PaRu3C (Pm-3m) by r2SCAN+rVV10 -> mass per unit volume 12.75 g/cm³, energy above the lowest-energy combination of other phases 110 meV atom⁻¹, atomisation energy per atom 7.26 eV atom⁻¹, DOS(EF) 0.54 per eV per atom